At the ωB97M-V//ωB97X-D3(BJ) level, the gas-phase insertion WH2Cp2 + SiH2 → WH(SiH3)Cp2 shows a Eckart tunneling factor at the highest transition state (100 °C) of 1, a Eckart tunneling factor at the highest transition state (200 °C) of 1, a Eckart tunneling factor at the highest transition state (300 °C) of 1 and a Eckart tunneling factor at the highest transition state (400 °C) of 1.
According to ωB97M-V//ωB97X-D3(BJ), the protolytic elimination of HF from TaF₅ + HI to form TaF₄I in the gas phase has a Eckart tunneling factor at the highest transition state (100 °C) of 1, a Eckart tunneling factor at the highest transition state (200 °C) of 1, a Eckart tunneling factor at the highest transition state (300 °C) of 1 and a Eckart tunneling factor at the highest transition state (400 °C) of 1.
At the ωB97M-V//ωB97X-D3(BJ) level, the gas-phase reaction Hf(CH3)2Cp2 + SiF(OSiH3)3 → Hf(CH3)Cp2F + Si(CH3)(OSiH3)3 (second reactant: a molecular model of a fluoride; surface modeled: silica) shows a Eckart tunneling factor at the highest transition state (100 °C) of 1, a Eckart tunneling factor at the highest transition state (200 °C) of 1, a Eckart tunneling factor at the highest transition state (300 °C) of 1 and a Eckart tunneling factor at the highest transition state (400 °C) of 1.
At the ωB97M-V//ωB97X-D3(BJ) level, the gas-phase abstraction Ir(EtCp)(cod) + CH3 → Ir(cyclo[C(CHCH3)CHCHCHCH])(cod) + CH4 (cod: 1,5-cyclooctadiene) shows a Eckart tunneling factor at the highest transition state (100 °C) of 8.3, a Eckart tunneling factor at the highest transition state (200 °C) of 3.5, a Eckart tunneling factor at the highest transition state (300 °C) of 2.3 and a Eckart tunneling factor at the highest transition state (400 °C) of 1.8.
According to ωB97M-V//ωB97X-D3(BJ), the gas-phase oxygen transfer Ru(chd)(CO)2 + N2O → RuO(chd)(CO)2 + N2 (chd: 1,3-cyclohexadiene) has a Eckart tunneling factor at the highest transition state (100 °C) of 1.6, a Eckart tunneling factor at the highest transition state (200 °C) of 1.3, a Eckart tunneling factor at the highest transition state (300 °C) of 1.2 and a Eckart tunneling factor at the highest transition state (400 °C) of 1.2.
According to ωB97M-V//ωB97X-D3(BJ), the gas-phase formation of MoO₂(SiCl₃)Br and HBr from MoO₂Br₂ and SiHCl₃ by silylation has a Eckart tunneling factor at the highest transition state (100 °C) of 1.1, a Eckart tunneling factor at the highest transition state (200 °C) of 1.1, a Eckart tunneling factor at the highest transition state (300 °C) of 1 and a Eckart tunneling factor at the highest transition state (400 °C) of 1.
At the ωB97M-V//ωB97X-D3(BJ) level, the gas-phase reaction Si(CH3)3(NHSi(CH3)3) + cyclo[NHSiH2NHSiH2] → Si(CH3)3(NHSiH2NHSiH2NHSi(CH3)3) (second reactant: a molecular model of a silazane ring of two Si; surface modeled: silicon nitride) shows a Eckart tunneling factor at the highest transition state (100 °C) of 1, a Eckart tunneling factor at the highest transition state (200 °C) of 1, a Eckart tunneling factor at the highest transition state (300 °C) of 1 and a Eckart tunneling factor at the highest transition state (400 °C) of 1.
According to ωB97M-V//ωB97X-D3(BJ), the gas-phase reaction HN(CH3)2 + SiCl(OSiH3)3 → HCl + Si(OSiH3)3(N(CH3)2) (second reactant: a molecular model of a chloride; surface modeled: silica) has a Eckart tunneling factor at the highest transition state (100 °C) of 1, a Eckart tunneling factor at the highest transition state (200 °C) of 1, a Eckart tunneling factor at the highest transition state (300 °C) of 1 and a Eckart tunneling factor at the highest transition state (400 °C) of 1.